rVV10 predicts that Hf₃Si₈Zr₅ (Pm) has a calculated energy gap of 0.00 eV.
PET-OMAD-S (machine-learned potential) gives Ge₃N₈Si₃ (P3) a softest optical mode frequency at q = 0 (negative if unstable) of 136.4 cm^-1.